DFT results

r2SCAN meta-GGA gives BaYF₅ (space group C2/c, #15) an elastic shear modulus of 32.8 GPa, an elastic modulus (E) of 86.3 GPa, a Poisson's ratio ν of 0.32, a ρ of 5.09 g/cm³, a bulk modulus −V(∂P/∂V) of 77.0 GPa and a universal anisotropy index A^U of 0.90. r2SCAN meta-GGA gives Rh₇Ir (space group Fm3̄m, #225) an elastic shear modulus of 171 GPa, an elastic modulus (E) of 429 GPa, a Poisson's ratio ν of 0.26, a ρ of 13.8 g/cm³, a bulk modulus −V(∂P/∂V) of 295 GPa and a universal anisotropy index A^U of 0.26.